Ta2AuLiO6 (R3, no. 146) by WC (remark: doubtful: it includes the strain energy of another functional's geometry) -> formation energy per atom -2.21 eV per atom
Ti2PbBaS6 (P4/mmm, no. 123) by DFT-LDA (remark: doubtful: it includes the strain energy of another functional's geometry) -> formation energy per atom -1.37 eV per atom
BAlAsSb (P3m1) by SevenNet-l3i5 (machine-learned potential) -> formation energy per atom 0.06 eV per atom
CoCdPO5 (C2, no. 5) by PBE+U -> formation energy per atom -1.91 eV per atom